- SnVSSe<sub>3</sub> in #8: r2SCAN+D3(BJ) magnetic moment 0.17 μB per atom
- Cd3HgS3Te in R3m: PET-OMAD-S (machine-learned potential) G<sub>Hill</sub> 15.31 GPa, E<sub>VRH</sub> 41.89 GPa, elastic tensor component C<sub>11</sub> 78.38 GPa, elastic tensor component C<sub>12</sub> 42.65 GPa, elastic tensor component C<sub>13</sub> 37.85 GPa, elastic tensor component C<sub>33</sub> 82.21 GPa